We ran DFT-PBE on SnGeSi₁₀ (space group Pm) (remark: doubtful: it includes the strain energy of another functional's geometry) and found that its excess enthalpy over a mechanical mixture of P2/m GeSi₅ and P2/m SnSi₅ is 0.668 meV/atom.